Simulation summary

HfTa2C3 in Immm; r²SCAN; superconducting energy gap: 0.80 meV; superconducting gap spread: 29 %; λ_L: 37 nm; SC coherence length (ξ): 140 nm; electronic specific heat coefficient γ including electron-phonon enhancement: 6.1 mJ/(K² mol of formula units); N(E_F) for both spins: 0.26 per eV per atom
BaIn6O12Sr2 in P-6, temp. 300 K; r²SCAN; a-axis phonon thermal conductivity κ_ph: 3.4 W/(m·K); b-axis lattice thermal conductivity: 3.4 W/(m·K); lattice thermal conductivity κ_l in the c direction: 7.7 W/(m·K)